DFT results

[DFT (PBEsol)] monoclinic Fe2Pt2Ni3 in C2/m, monoclinic, (100) surface, 12.2 Å film: total magnetic moment per atom = 1.2 μB/atom
[PBEsol+U] Fe2HfF8 in I-42m, (110) surface, 7.0 Å film: total magnetic moment per atom = 0.7 μB/atom
[HSE06 hybrid DFT] monoclinic FePt2Ni6 in C2/m, monoclinic (remark: doubtful: the cells may be in different spin or electronic states, so their differences needn't come from the stated change): total magnetic moment per atom = 1.0 μB/atom
[HSE06 hybrid DFT] Pt2NiCu3, (001) slab, about 11 Å thick (on the ordered crystal's own axes), with Co for the outermost Cu: total magnetic moment per atom = 0.6 μB/atom
[r2SCAN meta-GGA] trigonal BaCoO2 in P3_121, trigonal, (10-10) surface, 11.5 Å film (remark: doubtful: the cell isn't fully relaxed): total magnetic moment per atom = 0.8 μB/atom
[HISS] Sc2Mn2SiGe in Pmn21 (remark: not the ground state): total magnetic moment per atom = 1.3 μB/atom
[PBEsol+SOC] rhombohedral RbNdO2 in R-3m, rhombohedral, (11-20) surface, 3.6 Å film: total magnetic moment per atom = 0.7 μB/atom
[HSE06 hybrid DFT] monoclinic MnAu6CdAg in Cm, monoclinic: total magnetic moment per atom = 0.5 μB/atom
[r2SCAN meta-GGA] hexagonal Fe3Al in P6_3/mmc, hexagonal, (0001) surface, 10.3 Å film: total magnetic moment per atom = 1.9 μB/atom
[DFT (PBEsol)] cubic RuCoGaGe in F-43m, cubic, (110) surface, 4.2 Å film (remark: doubtful): total magnetic moment per atom = 0.3 μB/atom
[r2SCAN meta-GGA] LiMnF4 in P21/c, (010) surface, 9.3 Å film: total magnetic moment per atom = 0.7 μB/atom
[r2SCAN meta-GGA] monoclinic ordered NiRuCo2Si1.5Ge0.5 in Pm, monoclinic: total magnetic moment per atom = 0.4 μB/atom
[DFT (PBEsol)] Ta8Pd, (100) film, about 10 Å thick, with Ti for the outermost Ta (remark: doubtful): total magnetic moment per atom = 0.1 μB/atom
[DFT (PBEsol)] tetragonal Ti5Mn4Fe in P4/mmm, tetragonal, (101) surface, 8.6 Å film: total magnetic moment per atom = 0.4 μB/atom
[r2SCAN meta-GGA] La2Pt3MnSi4 in P-4m2: total magnetic moment per atom = 0.4 μB/atom
[EV93] trigonal KLiMnCl6 in P312, trigonal, (11-20) surface, 12.5 Å film: total magnetic moment per atom = 0.3 μB/atom
[BEEF-vdW] monoclinic VSnPt2Se8 in C2/m, monoclinic, two-dimensional crystal, 2 layers: total magnetic moment per atom = 0.1 μB/atom
[DFT (PBEsol)] trigonal SrNiTeO6 in P312, trigonal, (11-20) surface, 5.0 Å film: total magnetic moment per atom = 0.2 μB/atom
[r2SCAN meta-GGA] cubic EuHg in Pm-3m, cubic: total magnetic moment per atom = 3.5 μB/atom
[r2SCAN meta-GGA] tetragonal ordered CrTa0.5Nb0.5F6 in I4/mmm, tetragonal: total magnetic moment per atom = 0.2 μB/atom
[BEEF-vdW] monoclinic CoFe2Se4 in C2/m, monoclinic, (010) surface, 8.7 Å film: total magnetic moment per atom = 0.4 μB/atom
[HISS] Ta4WC5, (100) slab, about 14 Å thick ({211} on the underlying cubic axes), with V for the outermost Ta: total magnetic moment per atom = 0.1 μB/atom
[r2SCAN meta-GGA] tetragonal Ca2Mn3NiAs4 in P-4m2, tetragonal: total magnetic moment per atom = 1.3 μB/atom
[HSE06 hybrid DFT] HfIrCoIn in Imm2: total magnetic moment per atom = 0.3 μB/atom